Computed values

fragmentation of gaseous TeOBr⁺ to TeBr⁺ and a neutral O atom
functional: ωB97M-V//ωB97X-D3(BJ)
remark: not checked against measurements
dissociation energy at 0 K: 3.03 eV

gas-phase dissociation HfF4(py)⁺ (in loosely held pieces) → HfF4 + pyridine⁺, py: pyridine
functional: ωB97M-V//ωB97X-D3(BJ)
remark: not checked against measurements
dissociation energy at 0 K: 0.23 eV